DFT results

amorphous In-Zn oxide (In:Zn = 2:1), O atom (neighbours In at 2.10 Å (which has 5 O), In at 2.15 Å (3 O), In at 2.20 Å (6 O); 3.15 Å from the defect) at an O vacancy (charge 0; the missing O was bonded to 3 In; nearest metals In at 1.6 Å, In at 2.0 Å, In at 2.4 Å, Zn at 3.1 Å and In at 3.5 Å), 1 eV broadening, energy scale calibrated to ZnO's measured peak by r2SCAN with a full core hole (remark: such values missed their lab check; a learned potential made the glass) => onset of the O K-edge absorption (where the cross-section reaches 0.25 Mb) 530.90 eV, centroid of the O K-edge absorption (over 528 to 548 eV) 537.99 eV, peak energy of the O K-edge absorption (1st of 3 peaks) 532.6 eV, peak energy of the O K-edge absorption (2nd of 3 peaks) 537.2 eV, peak energy of the O K-edge absorption (3rd of 3 peaks) 542.4 eV
amorphous In-Ga-O with In:Ga = 2:1, O atom (neighbours In at 2.13 Å (which has 6 O), In at 2.13 Å (6 O), In at 2.14 Å (5 O), In at 2.45 Å (6 O)), pristine structure from quench run 7, 1 eV line broadening, absolute energy scale set by the measured peak of ZnO by r2SCAN with half a core hole (remark: such values missed their lab check; a learned potential made the glass) => onset of the O K-edge absorption (where the cross-section reaches 0.25 Mb) 531.38 eV, centroid of the O K-edge absorption (over 528 to 548 eV) 538.45 eV, peak energy of the O K-edge absorption (1st of 3 peaks) 533.4 eV, peak energy of the O K-edge absorption (2nd of 3 peaks) 538.4 eV, peak energy of the O K-edge absorption (3rd of 3 peaks) 545.6 eV
amorphous InGaZnO4 quenched at 270 K/ps, O atom (of a hydroxyl; neighbours Ga at 1.85 Å (which has 4 O), Zn at 2.00 Å (4 O); H at 0.974 Å; 0.97 Å from the defect) at interstitial H (charge +1; as a hydroxyl; nearest metals Ga at 2.4 Å, Zn at 2.5 Å, Ga at 3.2 Å, Ga at 3.3 Å and In at 3.4 Å), 1 eV line broadening, absolute energy scale set by the measured peak of ZnO by r2SCAN with half a core hole (remark: such values missed their lab check; a learned potential made the glass) => onset of the O K-edge absorption (where the cross-section reaches 0.25 Mb) 534.19 eV, centroid of the O K-edge absorption (over 528 to 548 eV) 540.26 eV, peak energy of the O K-edge absorption (the only peak) 538.6 eV
amorphous In-Ga-O with In:Ga = 1:2, O atom (neighbours Ga at 1.95 Å (which has 5 O), In at 2.10 Å (6 O), In at 2.11 Å (6 O); 3.62 Å from the defect) at an O vacancy (charge 0; the missing O was bonded to 2 In and 1 Ga; nearest metals Ga at 1.6 Å, In at 1.9 Å, In at 2.4 Å, Ga at 3.0 Å and Ga at 3.4 Å), 1 eV line broadening, absolute energy scale set by the measured peak of ZnO by r2SCAN with half a core hole (remark: such values missed their lab check; a learned potential made the glass) => onset of the O K-edge absorption (where the cross-section reaches 0.25 Mb) 531.44 eV, centroid of the O K-edge absorption (over 528 to 548 eV) 538.59 eV, peak energy of the O K-edge absorption (1st of 3 peaks) 533.5 eV, peak energy of the O K-edge absorption (2nd of 3 peaks) 537.8 eV, peak energy of the O K-edge absorption (3rd of 3 peaks) 540.2 eV
amorphous Ga-Zn oxide (Ga:Zn = 2:1), O atom (neighbours Ga at 1.85 Å (which has 4 O), Ga at 1.88 Å (4 O), Zn at 1.97 Å (4 O)), defect-free, quenched sample 8, rearranged to a lower form, 1 eV broadening, energy scale calibrated to ZnO's measured peak by LAK with a full core hole on r2SCAN geometries (remark: such values missed their lab check; a learned potential made the glass) => onset of the O K-edge absorption (where the cross-section reaches 0.25 Mb) 532.78 eV, centroid of the O K-edge absorption (over 528 to 548 eV) 538.57 eV, peak energy of the O K-edge absorption (the only peak) 534.0 eV
amorphous multicomponent oxide with In, Ga and Zn cations in a mole ratio of 3:2:1, O atom (of a hydroxyl; neighbours Ga at 1.92 Å (which has 4 O), In at 2.17 Å (6 O), In at 2.46 Å (6 O); H at 0.998 Å; 1.0 Å from the defect) at interstitial H (charge +1; as a hydroxyl; nearest metals Ga at 2.5 Å, In at 2.6 Å, Ga at 2.6 Å, In at 2.7 Å and In at 2.8 Å), 1 eV line broadening, absolute energy scale set by the measured peak of ZnO by LAK with a full core hole on r2SCAN geometries (remark: such values missed their lab check; a learned potential made the glass) => onset of the O K-edge absorption (where the cross-section reaches 0.25 Mb) 534.24 eV, centroid of the O K-edge absorption (over 528 to 548 eV) 539.52 eV, peak energy of the O K-edge absorption (the only peak) 539.9 eV
amorphous In-Zn-O with In:Zn = 1:5, O atom (neighbours Zn at 1.90 Å (which has 3 O), Zn at 1.92 Å (4 O), Zn at 2.01 Å (4 O), Zn at 2.04 Å (4 O); 2.4 Å from the defect) at an O vacancy (charge +2; the missing O was bonded to 4 Zn; nearest metals Zn at 1.9 Å, Zn at 2.3 Å, Zn at 2.3 Å, Zn at 2.6 Å and Zn at 3.1 Å), 1 eV line broadening, absolute energy scale set by the measured peak of ZnO by r2SCAN with half a core hole (remark: such values missed their lab check; a learned potential made the glass) => onset of the O K-edge absorption (where the cross-section reaches 0.25 Mb) 531.61 eV, centroid of the O K-edge absorption (over 528 to 548 eV) 539.14 eV, peak energy of the O K-edge absorption (1st of 3 peaks) 534.9 eV, peak energy of the O K-edge absorption (2nd of 3 peaks) 540.5 eV, peak energy of the O K-edge absorption (3rd of 3 peaks) 542.5 eV
amorphous Ga-Zn-O with Ga:Zn = 1:5, O atom (neighbours Ga at 1.83 Å (which has 4 O), Zn at 2.00 Å (4 O), Zn at 2.01 Å (4 O), Zn at 2.30 Å (5 O)), pristine structure from quench run 1, 1 eV line broadening, absolute energy scale set by the measured peak of ZnO by LAK with a full core hole on r2SCAN geometries (remark: such values missed their lab check; a learned potential made the glass) => onset of the O K-edge absorption (where the cross-section reaches 0.25 Mb) 532.19 eV, centroid of the O K-edge absorption (over 528 to 548 eV) 538.35 eV, peak energy of the O K-edge absorption (1st of 2 peaks) 535.1 eV, peak energy of the O K-edge absorption (2nd of 2 peaks) 539.4 eV
amorphous multicomponent oxide with In, Ga and Zn cations in a mole ratio of 1:3:2, O atom (neighbours Ga at 1.85 Å (which has 4 O), Zn at 2.07 Å (5 O), In at 2.09 Å (5 O); 2.43 Å from the defect) at an O vacancy (charge +2; the missing O was bonded to 1 In and 2 Ga; nearest metals Ga at 2.4 Å, In at 2.5 Å, Ga at 2.5 Å, Zn at 2.9 Å and Zn at 3.3 Å), 1 eV line broadening, absolute energy scale set by the measured peak of ZnO by r2SCAN with a full core hole (remark: such values missed their lab check; a learned potential made the glass) => onset of the O K-edge absorption (where the cross-section reaches 0.25 Mb) 531.51 eV, centroid of the O K-edge absorption (over 528 to 548 eV) 538.33 eV, peak energy of the O K-edge absorption (1st of 3 peaks) 533.7 eV, peak energy of the O K-edge absorption (2nd of 3 peaks) 535.1 eV, peak energy of the O K-edge absorption (3rd of 3 peaks) 539.4 eV
amorphous In-Zn-O with In:Zn = 5:1, O atom (neighbours In at 2.15 Å (which has 5 O), In at 2.19 Å (5 O), In at 2.23 Å (5 O), In at 2.62 Å (5 O); 1.94 Å from the defect) at an O vacancy (charge 0; the missing O was bonded to 4 In; nearest metals In at 2.0 Å, In at 2.1 Å, In at 2.3 Å, In at 2.4 Å and In at 3.5 Å), 1 eV line broadening, absolute energy scale set by the measured peak of ZnO by r2SCAN with a full core hole (remark: such values missed their lab check; a learned potential made the glass; it may ionize in a larger cell) => onset of the O K-edge absorption (where the cross-section reaches 0.25 Mb) 530.88 eV, centroid of the O K-edge absorption (over 528 to 548 eV) 537.72 eV, peak energy of the O K-edge absorption (1st of 2 peaks) 532.9 eV, peak energy of the O K-edge absorption (2nd of 2 peaks) 538.1 eV
amorphous In-Ga-O with In:Ga = 3:1, O atom (neighbours In at 2.14 Å (which has 5 O), In at 2.17 Å (6 O), In at 2.26 Å (6 O), In at 2.40 Å (6 O)), pristine structure from quench run 4, 1 eV line broadening, absolute energy scale set by the measured peak of ZnO by r2SCAN with half a core hole (remark: such values missed their lab check; a learned potential made the glass) => onset of the O K-edge absorption (where the cross-section reaches 0.25 Mb) 531.40 eV, centroid of the O K-edge absorption (over 528 to 548 eV) 538.09 eV, peak energy of the O K-edge absorption (1st of 2 peaks) 533.3 eV, peak energy of the O K-edge absorption (2nd of 2 peaks) 537.1 eV
amorphous Ga-Zn-O with Ga:Zn = 1:2, O atom (neighbours Ga at 1.84 Å (which has 4 O), Zn at 1.89 Å (4 O), Ga at 1.90 Å (4 O); 2.04 Å from the defect) at an O vacancy (charge +2; the missing O was bonded to 1 Ga and 2 Zn; nearest metals Zn at 1.9 Å, Ga at 2.2 Å, Zn at 2.6 Å, Ga at 3.2 Å and Ga at 3.9 Å), 1 eV line broadening, absolute energy scale set by the measured peak of ZnO by r2SCAN with a full core hole (remark: such values missed their lab check; a learned potential made the glass; includes a lasting rearrangement of the glass) => onset of the O K-edge absorption (where the cross-section reaches 0.25 Mb) 532.57 eV, centroid of the O K-edge absorption (over 528 to 548 eV) 538.63 eV, peak energy of the O K-edge absorption (the only peak) 535.1 eV
amorphous Ga-Zn-O with Ga:Zn = 5:1, O atom (neighbours Ga at 1.79 Å (which has 4 O), Ga at 1.88 Å (4 O), Ga at 1.91 Å (5 O)), pristine structure from quench run 2, 1 eV line broadening, absolute energy scale set by the measured peak of ZnO by r2SCAN with a full core hole (remark: such values missed their lab check; a learned potential made the glass) => onset of the O K-edge absorption (where the cross-section reaches 0.25 Mb) 533.33 eV, centroid of the O K-edge absorption (over 528 to 548 eV) 538.88 eV, peak energy of the O K-edge absorption (the only peak) 534.9 eV
amorphous In-Ga-O with In:Ga = 1:5, O atom (neighbours Ga at 1.81 Å (which has 4 O), Ga at 1.84 Å (4 O), Ga at 2.06 Å (6 O)), pristine structure from quench run 3, 1 eV line broadening, absolute energy scale set by the measured peak of ZnO by r2SCAN with a full core hole (remark: such values missed their lab check; a learned potential made the glass) => onset of the O K-edge absorption (where the cross-section reaches 0.25 Mb) 532.65 eV, centroid of the O K-edge absorption (over 528 to 548 eV) 538.90 eV, peak energy of the O K-edge absorption (1st of 2 peaks) 535.7 eV, peak energy of the O K-edge absorption (2nd of 2 peaks) 539.1 eV
amorphous In2O3, O atom (neighbours In at 2.17 Å (which has 6 O), In at 2.18 Å (6 O), In at 2.29 Å (6 O), In at 2.37 Å (6 O)), defect-free, quenched sample 5, 1 eV broadening, energy scale calibrated to ZnO's measured peak by r2SCAN with half a core hole (remark: such values missed their lab check; a learned potential made the glass) => onset of the O K-edge absorption (where the cross-section reaches 0.25 Mb) 530.79 eV, centroid of the O K-edge absorption (over 528 to 548 eV) 538.08 eV, peak energy of the O K-edge absorption (1st of 2 peaks) 532.9 eV, peak energy of the O K-edge absorption (2nd of 2 peaks) 537.4 eV
amorphous Ga-Zn-O with Ga:Zn = 1:1, O atom (neighbours Ga at 1.93 Å (which has 4 O), Ga at 1.94 Å (4 O), Ga at 1.97 Å (4 O), Zn at 2.20 Å (4 O); 1.89 Å from the defect) at an O vacancy (charge +2; the missing O was bonded to 2 Ga and 1 Zn; nearest metals Ga at 1.7 Å, Ga at 2.0 Å, Zn at 2.3 Å, Ga at 2.6 Å and Ga at 2.7 Å), 1 eV line broadening, absolute energy scale set by the measured peak of ZnO by r2SCAN with a full core hole (remark: such values missed their lab check; a learned potential made the glass) => onset of the O K-edge absorption (where the cross-section reaches 0.25 Mb) 533.24 eV, centroid of the O K-edge absorption (over 528 to 548 eV) 538.63 eV, peak energy of the O K-edge absorption (1st of 3 peaks) 534.9 eV, peak energy of the O K-edge absorption (2nd of 3 peaks) 538.2 eV, peak energy of the O K-edge absorption (3rd of 3 peaks) 542.6 eV
amorphous In-Zn oxide (In:Zn = 1:2), O atom (neighbours Zn at 1.99 Å (which has 4 O), In at 2.09 Å (6 O), In at 2.11 Å (5 O), In at 2.43 Å (6 O)), defect-free, quenched sample 7, 1 eV broadening, energy scale calibrated to ZnO's measured peak by r2SCAN with a full core hole (remark: such values missed their lab check; a learned potential made the glass) => onset of the O K-edge absorption (where the cross-section reaches 0.25 Mb) 531.45 eV, centroid of the O K-edge absorption (over 528 to 548 eV) 538.55 eV, peak energy of the O K-edge absorption (1st of 4 peaks) 532.6 eV, peak energy of the O K-edge absorption (2nd of 4 peaks) 534.4 eV, peak energy of the O K-edge absorption (3rd of 4 peaks) 538.0 eV, peak energy of the O K-edge absorption (4th of 4 peaks) 545.3 eV
amorphous multicomponent oxide with In, Ga and Zn cations in a mole ratio of 2:3:1, random O atom, pristine by r2SCAN with half a core hole (remark: such values missed their lab check; a learned potential made the glass) => onset of the O K-edge absorption (where the cross-section reaches 0.25 Mb, with 1 eV broadening, calibrated to ZnO's measured peak, mean over the 4 sites where it's bonded to 3 Ga) 533.27 eV, onset of the O K-edge absorption (where the cross-section reaches 0.25 Mb, with 1 eV broadening, calibrated to ZnO's measured peak, mean over the 9 sites where it's bonded to 2 In and 1 Ga) 531.88 eV, onset of the O K-edge absorption (where the cross-section reaches 0.25 Mb, with 1 eV broadening, calibrated to ZnO's measured peak, mean over the 3 sites where it's bonded to 2 In and 2 Ga) 532.26 eV, onset of the O K-edge absorption (where the cross-section reaches 0.25 Mb, with 1 eV broadening, calibrated to ZnO's measured peak, mean over the 6 sites where it's bonded to 2 In, 1 Ga and 1 Zn) 531.90 eV, onset of the O K-edge absorption (where the cross-section reaches 0.25 Mb, with 1 eV broadening, calibrated to ZnO's measured peak, mean over the 13 sites where it's bonded to 1 In and 2 Ga) 532.32 eV, onset of the O K-edge absorption (where the cross-section reaches 0.25 Mb, with 1 eV broadening, calibrated to ZnO's measured peak, mean over the 4 sites where it's bonded to 1 In, 2 Ga and 1 Zn) 532.72 eV
amorphous multicomponent oxide with In, Ga and Zn cations in a mole ratio of 3:1:2, O atom (neighbours Ga at 1.90 Å (which has 4 O), Zn at 1.98 Å (4 O), In at 2.13 Å (5 O); 1.72 Å from the defect) at an O vacancy (charge +2; the missing O was bonded to 3 In and 1 Ga; nearest metals Ga at 2.2 Å, In at 2.3 Å, In at 2.4 Å, In at 2.5 Å and Zn at 3.2 Å), 1 eV line broadening, absolute energy scale set by the measured peak of ZnO by LAK with a full core hole on r2SCAN geometries (remark: such values missed their lab check; a learned potential made the glass) => onset of the O K-edge absorption (where the cross-section reaches 0.25 Mb) 532.10 eV, centroid of the O K-edge absorption (over 528 to 548 eV) 538.11 eV, peak energy of the O K-edge absorption (1st of 5 peaks) 534.7 eV, peak energy of the O K-edge absorption (2nd of 5 peaks) 537.9 eV, peak energy of the O K-edge absorption (3rd of 5 peaks) 540.1 eV, peak energy of the O K-edge absorption (4th of 5 peaks) 544.2 eV
amorphous multicomponent oxide with In, Ga and Zn cations in a mole ratio of 1:4:1, O atom (neighbours Ga at 1.89 Å (which has 4 O), Ga at 1.89 Å (4 O), In at 2.27 Å (5 O), Zn at 2.43 Å (5 O)), pristine structure from quench run 2, 1 eV line broadening, absolute energy scale set by the measured peak of ZnO by r2SCAN with half a core hole (remark: such values missed their lab check; a learned potential made the glass) => onset of the O K-edge absorption (where the cross-section reaches 0.25 Mb) 532.66 eV, centroid of the O K-edge absorption (over 528 to 548 eV) 538.70 eV, peak energy of the O K-edge absorption (1st of 3 peaks) 535.2 eV, peak energy of the O K-edge absorption (2nd of 3 peaks) 538.0 eV, peak energy of the O K-edge absorption (3rd of 3 peaks) 540.8 eV
amorphous multicomponent oxide with In, Ga and Zn cations in a mole ratio of 1:1:4, O atom (neighbours Zn at 1.91 Å (which has 4 O), Zn at 2.00 Å (4 O), Zn at 2.11 Å (4 O), In at 2.16 Å (6 O)), pristine structure from quench run 5, 1 eV line broadening, absolute energy scale set by the measured peak of ZnO by r2SCAN with half a core hole (remark: such values missed their lab check; a learned potential made the glass) => onset of the O K-edge absorption (where the cross-section reaches 0.25 Mb) 532.26 eV, centroid of the O K-edge absorption (over 528 to 548 eV) 538.72 eV, peak energy of the O K-edge absorption (1st of 2 peaks) 536.2 eV, peak energy of the O K-edge absorption (2nd of 2 peaks) 541.5 eV